PBEsol ΔSCF on r2SCAN+rVV10 geometries predicts that a surface Cu atom (bonded to 9 Cu, and to C of the adsorbate; 0.1 Å above the adsorbate-free surface's top heavy atom; one of 3 alike) beside intact adsorbed benzaldehyde on bare Cu(111) (coverage 1.14 per nm²) (remark: its lab check passed, but had no case like this) has a core-level Cu 2p3/2 binding energy (from the Fermi level, calibrated to one measured line) of 932.89 eV and a core-level Cu 2p3/2 binding-energy shift (relative to the substrate's own line) of 0.08 eV.

r2SCAN on HSE06 geometries predicts that a vacancy on the Al sublattice (V_Al) in θ-Al₂O₃ (C2/m, no. 12) (charge -2, spin 1/2, on the Al site with 4 O at a mean 1.77 Å, about Cs symmetry, nucleus: Al with 6 O at 1.85 to 2.02 Å, 1.9 Å from the atom with the most spin, mean of 2 alike) has a quadrupole coupling eQVzz/h of ²⁷Al of 3.39 MHz and a net spin on the atom (in its Voronoi cell) of -0.006 electrons.

HSE06 (relaxed in HSE06) gives nitrogen incorporated in place of oxygen in an amorphous oxide of In, Ga and Zn in the atomic ratio 5:1:6 (O site, defect-free cell: d(O–Zn) = 1.99, 2.12 Å, d(O–In) = 2.05, 2.31 Å) (remark: a learned potential made the glass; not checked against measurements, and a related check on crystals missed; one site in one model) an effective correlation energy U of 1.19 eV.

HSE06 ΔSCF on r2SCAN+rVV10 geometries predicts that a Cl atom (bonded to B; accepting an H bond from O) of intact adsorbed BCl3 on hydroxylated m-HfO₂(-111) with terminal and bridging OH coverages of 2.3 and 2.3 nm⁻² (adsorbate coverage of 0.76 per nm²) (remark: not checked against measurements; a bond of the surface opens) has a core-level Cl 2p3/2 binding-energy shift (relative to Cl bonded to B in gaseous BCl3) of -2.57 eV.

rev-vdW-DF2//r2SCAN+rVV10 gives an inhibitor layer of butanal (bound by butanal → C4H7O* + H*) on bare C54-phase TiSi₂(001) (supercell area of 1.57 nm²) (remark: r2SCAN+rVV10 missed its lab check on layers' densities and losses; its electronic state is in doubt; the slab has a lower form) a reaction energy per added molecule (from 0 to 0.6 per nm²) of -1.87 eV and a reaction energy per added molecule (from 0.6 to 1.3 per nm²) of -2.13 eV.

scalar-relativistic PBE0 predicts that a two-atom system of uncharged Nb and Ru in free space (state: lowest found, energy reference: free atoms) (remark: not checked against measurements) has an interaction energy (0.3 Å apart) of 10702.1 eV, an interaction energy (0.35 Å apart) of 7298.0 eV, an interaction energy (0.4 Å apart) of 5151.3 eV, an interaction energy (0.45 Å apart) of 3613.3 eV, an interaction energy (0.5 Å apart) of 2609.3 eV and an interaction energy (0.6 Å apart) of 1473.2 eV.

PBE0-D3(BJ)//ωB97X-D3(BJ) gives the gas-phase ion-pair formation e⁻ + GaF3(NHMe2) → GaF2(NHMe2)⁺ + F⁻ + e⁻ (remark: not checked against measurements) a thermochemical threshold energy at 0 K of 9.11 eV.

HSE06 on r2SCAN geometries gives an O atom (bonded to 1 In, 1 Ga and 1 Zn; 3.00 Å from the defect) at an O vacancy holding two H (charge +2; as one H on metal and a hydroxyl; the missing O was bonded to 2 In and 1 Zn; nearest metals In at 2.0 Å, Zn at 2.5 Å, Zn at 2.8 Å, Zn at 3.7 Å and Ga at 4.0 Å) in amorphous InGaZnO₄ with a low mass density of 4.75 g cm⁻³ (remark: such values missed their lab check; a learned potential made the glass; includes a lasting rearrangement of the glass) a quadrupole coupling C_Q of ¹⁷O of 5.64 MHz.

optB88-vdW//rev-vdW-DF2 gives Ta₅N₆ (P6₃/mcm, no. 193) (remark: not checked against measurements) a harmonic enthalpy of formation at 298 K (from solid Ta and N2 gas at 1 bar) of -1.295 eV/atom.

RPBE ΔSCF on r2SCAN+rVV10 geometries gives an O atom (in C4O4W; bonded to C) of the adsorbed product of the step W(CO)5* → W(CO)4* + CO* (earlier: W(CO)6 dissociates at its bond to CO) on clean Mo(110) (adsorbate coverage of 0.89 per nm²) (remark: its lab check passed, but had no case like this; the product may have lower forms; a charge-transfer final state, so the main line may lie higher) a core-level O 1s binding energy (from the Fermi level, calibrated to one measured line) of 532.17 eV.

LC-ωPBE-D3(BJ)/SMD//B3LYP-D4 gives the aqueous cleavage of the Si-N bond of Si(OSiH3)(NH2)2-NHSiH3 (a cluster model of silicon oxynitride) by OH⁻ (3 further explicit waters, etchant at 1 mol/L, an alternative to the lowest path found, associative path) (remark: this method missed its lab check; ωB97M-V's Si-N barriers are far below those from measured etch rates) a Gibbs energy barrier at 25 °C (largest rise from the reactants or any minimum reached first) of 61.7 kJ/mol.

RPBE//rev-vdW-DF2 gives the dissociation of adsorbed OH into adsorbed H and O on Ru(0001) an activation barrier from the adsorbed reactant of 0.95 eV.

r2SCAN+rVV10 gives one H2O molecule in vitreous Al₂SiO₅ (diffusion bottleneck of a single cell, in an Al6Si3O9 ring, centered 1.45 Å from the closest atom of the guest-free glass, closest contact d(H–O) = 1.65 Å) (remark: a learned potential made the glass; bonds of the glass change; for the intact gas, which may also react with the glass; one of the path's saddles is unconfirmed, so the barrier may be too low; a lower path may be missing) a length of the hop over the barrier of 2.1 Å, a largest net move of an atom of the glass in the hop over the barrier of 1.5 Å, a barrier of that single hop from its shallower side (at coarser settings) of 0.56 eV and a barrier of that single hop from its deeper side (at coarser settings) of 1.09 eV.

PBEsol ΔSCF on r2SCAN+rVV10 geometries predicts that a C atom (bonded to 3 H and Si; one of 6 alike) of intact adsorbed SiMe3(NHSiMe3) on pristine (-111) facet of m-ZrO₂ (adsorbate coverage of 0.75 per nm²) (remark: not checked against measurements; at best metastable, as a reacted form is lower) has a core-level C 1s binding-energy shift (relative to C bonded to 3 H and Si in gaseous SiMe3(NHSiMe3)) of -0.04 eV.

ωB97M-V//ωB97X-D3(BJ) predicts that gaseous n-Si4H10 (name: tetrasilane) has a Si 3p share of the extra electron's orbital in the relaxed anion of 59 %, a Si 3s share of the extra electron's orbital in the relaxed anion of 26 %, a H 1s share of the extra electron's orbital in the relaxed anion of 9 %, a share of the extra electron's orbital in the relaxed anion that lies outside the free atoms' occupied shells of 6 % and a root-mean-square radius of the extra electron's orbital in the relaxed anion of 3.0 Å.

DFT (r2SCAN) predicts that Au migration by the vacancy mechanism in WSi2 (I4/mmm) (on Si's site, paired with a vacancy of Si) (remark: not checked against measurements; activation energies built on it missed their lab check) has a migration barrier (within the (001) plane) of 0.71 eV, a upper bound on the migration barrier (in all three dimensions) of 1.67 eV and a top of the highest hop in which the guest moves (above the lowest guest-vacancy pair) of 0.45 eV.